Simulation summary

SrZnAgSn2 (I-4m2, #119), cell parameters taken from SrMgAgSn2; MS0; DOS within ~0.2 eV of E_F 0.227 states/eV per atom